DFT results

* an O vacancy with added N near the interface of SiO2 on the polar faces of Al0.25Ga0.75N, 1.0 Å into the amorphous SiO2 from interface 1, the metal face, (0001), of Al0.25Ga0.75N against SiO2: HISS (remark: one site in one model; includes a wider rearrangement of the stack; not checked against measurements) binding energy with respect to atomic N (positive = exothermic binding), q = +2 → +2 2.74 eV, E_b vs. free N atom (E_F = E_V of Al0.25Ga0.75N, positive when bound) 2.79 eV, energy released on binding a free N atom with the Fermi level in the middle of the Al0.25Ga0.75N band gap 4.35 eV
* missing O atom with N added, near the boundary of amorphous SiO2 on amorphous InGaZnO4, 5.6 Å into the a-SiO2 from interface 1: r2SCAN (remark: one site in one model; not checked against measurements) binding energy with respect to atomic N (positive = exothermic binding), q = +1 → +1 2.38 eV, binding energy with respect to atomic N (positive = exothermic binding), q = 0 → 0 5.19 eV
* missing O atom with N added, near the boundary of amorphous HfO2 on amorphous In2O3, 5.4 Å into the a-HfO2 from interface 1: HISS (remark: one site in one model; a nearby site is lower; a lower state of another sort isn't counted; a lower structure may be missing; the passivant doesn't stay bonded at the defect; includes a wider rearrangement of the stack; an unsure charge correction; not checked against measurements) binding energy with respect to atomic N (positive = exothermic binding) at E_F = E_V of amorphous In2O3 9.33 eV, nitrogen binding energy (positive when bound, relative to the free atom) for a midgap Fermi level in amorphous In2O3 4.89 eV
* an O vacancy with added N near the interface of SiO2 on Si0.75Ge0.25(001) strained to Si, 0.3 Å into the Si0.75Ge0.25 from interface 1: HSE06 (remark: one site in one model; not checked against measurements) binding energy with respect to atomic N (positive = exothermic binding), q = 0 → 0 5.59 eV, energy released on binding a free N atom with the Fermi level in the middle of the Si0.75Ge0.25 band gap 5.99 eV, N binding energy relative to the gas-phase atom (positive when bound, electron chemical potential at the Si0.75Ge0.25 CBM) 6.44 eV
* an O vacancy with added N near the interface of monoclinic HfO2(001) on amorphous SiO2, 0.5 Å into the monoclinic HfO2 from interface 2: r2SCAN (remark: one site in one model; not checked against measurements) binding energy with respect to atomic N (positive = exothermic binding), q = 0 → 0 6.04 eV, binding energy with respect to atomic N (positive = exothermic binding), q = -1 → -1 8.96 eV, binding energy (positive if bound) relative to a free N atom (Fermi level at the CBM of monoclinic HfO2) 8.96 eV
* missing O atom with N added, near the boundary of amorphous HfO2 on amorphous Al2O3, 0.1 Å into the a-Al2O3 from interface 1: HSE06 (remark: one site in one model; includes a wider rearrangement of the stack; not checked against measurements) binding energy with respect to atomic N (positive = exothermic binding), q = -1 → -1 9.24 eV, dissociation energy for release of a free N atom, E_F = E_CBM of a-HfO2 9.21 eV